vdW-DF-C09 predicts that a sheet of WMoO6 (Pm) (1 layer) has a formation energy from the elements of -2.12 eV atom⁻¹.

PBE+D3(BJ) predicts that InSbTe3 (R3m) has a formation energy from the elements of -0.19 eV atom⁻¹.

PBEsol gives Al2B2BaO7 (R32) (remark: doubtful: it includes the strain energy of another functional's geometry) a formation energy from the elements of -2.87 eV atom⁻¹.

PBE+D3(BJ) predicts that a freestanding sheet of Bi4InSbTe9 (Cm) (1 layer thick) has a formation energy from the elements of -0.12 eV atom⁻¹.

MACE-MPA-0+D3(BJ) (machine-learned potential) gives AuI4Li (P21/c) a formation energy from the elements of -0.75 eV atom⁻¹.

MACE-MPA-0+D3(BJ) (machine-learned potential) gives MgCdAl2Ga2O8 (Imm2) a formation energy from the elements of -2.50 eV atom⁻¹.

PBE gives CdCu2La2 (Cmmm) a formation energy from the elements of -0.28 eV atom⁻¹.

PBE predicts that BiCl16Nb2Sb (C2) (remark: doubtful: it includes the strain energy of another functional's geometry) has a formation energy from the elements of -1.14 eV atom⁻¹.

PET-MAD-S 1.6+D3(BJ) (machine-learned potential) predicts that a freestanding sheet of HfSSe (C2/m) (1 layer thick) has a formation energy from the elements of -1.64 eV atom⁻¹.

AM05 gives chalcopyrite cadmium silicon arsenide (remark: doubtful: it includes the strain energy of another functional's geometry) a formation energy from the elements of -0.10 eV atom⁻¹. In the lab, CdSiAs2 (I-42d) shows a formation enthalpy of -74.5 kJ/mol.

PBE gives CsCl-type ruthenium monosilicide a formation energy from the elements of -0.62 eV atom⁻¹. When RuSi (phase not stated) is measured, the formation enthalpy is -67 kJ/mol (298 K).

PET-OMat-S+D3(BJ) (machine-learned potential) predicts that MoSTe (P-3m1) has a formation energy from the elements of -0.59 eV atom⁻¹.

PET-OMAD-S (machine-learned potential) predicts that HfPt2S5Te (Cm) (remark: doubtful: it includes the strain energy of another functional's geometry) has a formation energy from the elements of -0.69 eV atom⁻¹.

MACE-MPA-0 (machine-learned potential) gives ZrPbSi3Ge5 (Imm2) a formation energy from the elements of 0.20 eV atom⁻¹.

SevenNet-0 (machine-learned potential) predicts that HfZrNbN3 (P3m1) has a formation energy from the elements of -1.50 eV atom⁻¹.

PBEsol predicts that rhombohedral sodium niobate (R3c) has a formation energy from the elements of -2.61 eV atom⁻¹. When NaNbO3 (Pbcm) is measured, the formation enthalpy is -1315.9 kJ/mol (298 K).

LAK gives titanium dioxide (TiO2) (P3221) (remark: doubtful: it includes the strain energy of another functional's geometry) a formation energy from the elements of -3.24 eV atom⁻¹. In the lab, TiO2 (phase not stated) shows a formation enthalpy of -944.7 kJ/mol (298 K).

r2SCAN gives O6Sr2TiZr (I4/m) a formation energy from the elements of -3.51 eV atom⁻¹.

TPSS gives Hg2Mg5S4Te4Zn (P1) (remark: doubtful: it includes the strain energy of another functional's geometry) a formation energy from the elements of -0.79 eV atom⁻¹.

PBE+rVV10L predicts that Al3GaP3As (Cm) (remark: doubtful: it includes the strain energy of another functional's geometry) has a formation energy from the elements of -0.51 eV atom⁻¹.

LDA gives a freestanding sheet of CdCl4Mn (P2/m) (1 layer thick) (remark: doubtful: it includes the strain energy of another functional's geometry) a formation energy from the elements of -1.08 eV atom⁻¹.

PBEsol+D3(BJ) gives a freestanding sheet of BiSbSeTe2 (P21/m) (1 layer thick) (remark: doubtful: it includes the strain energy of another functional's geometry) a formation energy from the elements of -0.08 eV atom⁻¹.

PBE gives GeHfSiTi (Pm) (remark: doubtful: it includes the strain energy of another functional's geometry) a formation energy from the elements of -0.70 eV atom⁻¹.

PBE gives Mg4SSe2Te (I-42m) a formation energy from the elements of -1.14 eV atom⁻¹.

PBE predicts that HfO8Si2Ti (Imm2) (remark: doubtful: it includes the strain energy of another functional's geometry) has a formation energy from the elements of -2.81 eV atom⁻¹.

LDA predicts that HfO12Sr4TiZr2 (P4/m) (remark: doubtful: it includes the strain energy of another functional's geometry) has a formation energy from the elements of -3.64 eV atom⁻¹.

RPBE+D3 predicts that Bi2SSeTe (R3m) has a formation energy from the elements of -0.37 eV atom⁻¹.

r2SCAN gives Ge2HfO8Sn (Cm) (remark: doubtful: it includes the strain energy of another functional's geometry) a formation energy from the elements of -2.29 eV atom⁻¹.

MACE-MPA-0 (machine-learned potential) gives BiSbSe2Te (R3m) (remark: doubtful: it includes the strain energy of another functional's geometry) a formation energy from the elements of -0.25 eV atom⁻¹.

MACE-MPA-0 (machine-learned potential) predicts that In2SbBi (P4mm) (remark: doubtful: it includes the strain energy of another functional's geometry) has a formation energy from the elements of 0.02 eV atom⁻¹.

PET-MAD-S 1.6 (machine-learned potential) gives BrC2IY2 (Cm) (remark: doubtful: it includes the strain energy of another functional's geometry) a formation energy from the elements of -1.28 eV atom⁻¹.

PBEsol predicts that N3Ta2Ti (I4/mmm) has a formation energy from the elements of -1.39 eV atom⁻¹.